DFT results

Task: estimate the r2SCAN result for Cd₃SnTe₄ (space group I4̄2m, no. 121).
Answer: hole mass (harmonic mean over directions) 0.631 m_e